compound & symmetry & system & measured & theory & remark & result \\
\hline
MoNbGe2 & P-6m2 & at 5 GPa & - & DFT-PBEsol & - & reflectance at 589 nm 38.67 %; refractive index at 589 nm 2.655; refractive index at 193 nm 2.000; extinction coefficient at 193 nm 2.048 \\
CrLa$_{2}$MgO$_{6}$ & R$\bar{3}$ & biaxial ε$_{∥}$ = -1.6%, (0001) plane & - & DFT-PBEsol & - & reflectance at 589 nm 18.55 %; refractive index at 589 nm 2.503; extinction coefficient at 589 nm 0.148; refractive index at 193 nm 2.168; extinction coefficient at 193 nm 1.283 \\
NaGaTe2 & R-3m & - & - & DFT-PBEsol & - & reflectance at 589 nm 40.89 %; refractive index at 589 nm 4.042; extinction coefficient at 589 nm 1.390; refractive index at 193 nm 1.059; extinction coefficient at 193 nm 2.147 \\
TiGe$_{2}$ & Pnma & - & - & DFT-r2SCAN & doubtful: the cells may differ in a second way, such as a distortion that only some of them made, so their differences needn't come from the stated change & reflectance at 589 nm 54.40 %; refractive index at 589 nm 4.074; extinction coefficient at 589 nm 3.161; refractive index at 193 nm 1.293; extinction coefficient at 193 nm 2.949 \\
Bi$_{2}$AuS$_{3}$F & P2$_{1}$/m & in the AgBi$_{2}$S$_{3}$F lattice & - & DFT-PBEsol & - & reflectance at 589 nm 48.51 %; refractive index at 589 nm 3.892; extinction coefficient at 589 nm 2.510; refractive index at 193 nm 1.196; extinction coefficient at 193 nm 1.901 \\
In$_{2}$Al$_{3}$CuSe$_{8}$ & P$\bar{4}$ & - & - & HSE12 & - & reflectance at 589 nm 19.95 %; refractive index at 589 nm 2.614; extinction coefficient at 589 nm 0.002; refractive index at 193 nm 2.659; extinction coefficient at 193 nm 1.317 \\
Ni$_{3}$PdGe$_{2}$ & P4mm & - & - & mBEEF & - & reflectance at 589 nm 54.12 %; refractive index at 589 nm 3.069; extinction coefficient at 589 nm 3.194; refractive index at 193 nm 1.545; extinction coefficient at 193 nm 1.954 \\
Y2Zn17 & R-3m & +2.4% biaxial strain in the (0001) plane & - & revTPSS & - & reflectance at 589 nm 68.52 %; refractive index at 589 nm 3.909; refractive index at 193 nm 0.379; extinction coefficient at 193 nm 2.028 \\
Hf6Bi2P & P-62m & - & - & DFT-PBEsol & - & reflectance at 589 nm 60.03 %; extinction coefficient at 589 nm 3.859; refractive index at 193 nm 1.923; extinction coefficient at 193 nm 2.332 \\
GeSi$_{6}$C & Amm2 & - & - & DFT-PBEsol & - & reflectance at 589 nm 38.79 %; refractive index at 589 nm 4.244; extinction coefficient at 589 nm 0.485; refractive index at 193 nm 1.094; extinction coefficient at 193 nm 2.826 \\
SrO$_{4}$ & C2/c & - & - & OFR2 & - & reflectance at 589 nm 74.55 %; refractive index at 589 nm 0.079; extinction coefficient at 589 nm 0.279; refractive index at 193 nm 1.685; extinction coefficient at 193 nm 0.276 \\
AlIn$_{2}$P$_{3}$ & C2/m & biaxial ε$_{∥}$ = +2.25%, (001) plane & - & DFT-PBEsol & - & reflectance at 589 nm 57.79 %; refractive index at 589 nm 4.256; extinction coefficient at 589 nm 3.564; refractive index at 193 nm 0.847; extinction coefficient at 193 nm 2.502 \\
Mo$_{2}$PrSi$_{2}$C & P4/mmm & -2.25% biaxial strain parallel to (001), zero out-of-plane strain & - & DFT-PBEsol & - & reflectance at 589 nm 51.67 %; refractive index at 589 nm 3.189; extinction coefficient at 589 nm 2.974; refractive index at 193 nm 1.949; extinction coefficient at 193 nm 2.494 \\
MoW$_{2}$S$_{2}$Se$_{2}$Te$_{2}$ & P3m1 & biaxial ε$_{∥}$ = -1.5%, (0001) plane & - & HLE17 & - & reflectance at 589 nm 39.56 %; refractive index at 589 nm 4.256; extinction coefficient at 589 nm 0.735; refractive index at 193 nm 1.597; extinction coefficient at 193 nm 2.079 \\
AlAgS$_{2}$ & Amm2 & - & AlAgS2 (chalcopyrite, I-42d): refractive index 2.3 & DFT-PBEsol & - & reflectance at 589 nm 23.63 %; refractive index at 589 nm 2.866; extinction coefficient at 589 nm 0.253; refractive index at 193 nm 2.377; extinction coefficient at 193 nm 1.959 \\
Ba2Y2Sn2O & I4/mmm & - & - & LAK & - & reflectance at 589 nm 39.07 %; refractive index at 589 nm 3.095; extinction coefficient at 589 nm 1.884; refractive index at 193 nm 1.293; extinction coefficient at 193 nm 1.860 \\
Ba$_{2}$KO$_{6}$Cl & R$\bar{3}$m & - & - & DFT-HSE06 & - & reflectance at 589 nm 9.004 %; refractive index at 589 nm 1.857; extinction coefficient at 589 nm 0.000; refractive index at 193 nm 2.139; extinction coefficient at 193 nm 0.167 \\
GeCl$_{3}$ & R$\bar{3}$ & P = 3 GPa & - & GW (G₀W₀@HSE06) & doubtful: the result may owe much to the strain of another method's geometry & reflectance at 589 nm 7.755 %; refractive index at 589 nm 1.772; refractive index at 193 nm 2.102; extinction coefficient at 193 nm 0.000 \\
Sn$_{3}$MgC & Pm$\bar{3}$m & - & - & DFT-PBEsol & - & reflectance at 589 nm 91.13 %; refractive index at 589 nm 0.728; extinction coefficient at 589 nm 5.461; refractive index at 193 nm 0.373; extinction coefficient at 193 nm 1.908 \\
CoFeBi2O8 & Cmmm & - & - & DFT-PBEsol & - & reflectance at 589 nm 42.88 %; refractive index at 589 nm 2.508; refractive index at 193 nm 1.486; extinction coefficient at 193 nm 1.267 \\
Cu$_{3}$Ti$_{2}$ & P4/nmm & - & - & DFT-PBEsol & doubtful & reflectance at 589 nm 56.64 %; refractive index at 589 nm 3.464; extinction coefficient at 589 nm 3.469 \\
Nb$_{5}$V$_{3}$ & P4/mmm & - & - & DFT-PBEsol & - & reflectance at 589 nm 57.61 %; refractive index at 193 nm 0.821 \\
GeMg$_{4}$O$_{5}$ & I4/mmm & P = 10 GPa & - & DFT-r2SCAN & doubtful & reflectance at 589 nm 14.65 %; extinction coefficient at 589 nm 0.515 \\
Al$_{2}$GaCo$_{3}$ & I4/mmm & I4/mmm-ordered, unlike-pair fraction 67% & - & DFT-PBEsol & - & reflectance at 589 nm 47.89 %; refractive index at 589 nm 2.662; extinction coefficient at 589 nm 2.650; refractive index at 193 nm 2.630; extinction coefficient at 193 nm 2.403 \\